Computed values

According to r2SCAN+rVV10 with HSE06 band edges, rhombohedral SrNiF6(11-20)/rhombohedral NaYS2(0001) has a valence offset (film less substrate) of -3.06 eV and a conduction offset (film less substrate) of -2.41 eV.
At the r2SCAN+rVV10 with HSE06 band edges level, rhombohedral ZnGeO3(0001)/cubic CdS(111)A shows a valence offset (film less substrate) of -1.29 eV and a conduction offset (film less substrate) of 1.06 eV.